First-principles data

Compound	Case	Theory	N–Zr bond length at the defect [Å]
bixbyite indium(III) oxide	N_O-Zr_In pair, q = 0, point group C1	HSE06 at r2SCAN's lattice	2.069